According to vdW-DF-cx, VMo3Cu4Al4 in I4mm (remark: doubtful: it includes the strain energy of another functional's geometry) has an enthalpy of mixing ΔH_mix from the P4/nmm end members VCuAl and MoCuAl of 2.934 meV atom⁻¹.